DFT results

formula & symmetry & case & method & remark & result \\
\hline
tetragonal AgIrCa$_{2}$C & P4/mmm & - & r2SCAN meta-GGA & - & lattice constant a 5.138 Å; lattice constant c 3.823 Å \\
Hf3TaS2Se6 & P2/m & neutral Se vacancy (next to 1 Hf and 2 Ta), 36-atom cell & HSE06+D3(BJ) & - & density of states within about 0.4 eV of the Fermi level 0.193 states/eV per atom \\
monoclinic Ga$_{2}$AlLi$_{3}$O$_{6}$ & C2/m & lithium-site nickel (site 2 of 2), 1 out of 12 & DFT (PBEsol) & - & net spin moment of the cell 1.002 μB; largest spin moment on one atom 0.898 μB \\
orthorhombic Ca$_{2}$CdAsBi & Cmc2$_{1}$ & - & vdW-DF3-opt1 & doubtful: the gap is so narrow that the bands may be inverted & hole mass (harmonic mean over directions) 0.163 m_e \\